DFT results

Calculations on a C atom (in C16H36MgN4; bonded to 3 H and C; C-C 1.50 Å; one of 2 alike) of reacted bis(N,N'-diisopropylacetamidinato)magnesium (turned into C16H36MgN4 (with H2 from the slab, on O)) on α-cristobalite SiO2(101) surface with 4.9 single silanol groups per nm² (surface coverage 0.61 nm⁻²) with r²SCAN+rVV10 (remark: other products may be lower) yield a shortest bond length C-H of 1.08 Å, a longest bond length C-H of 1.09 Å and a height above the adsorbate-free surface's top heavy atom of 3.4 Å.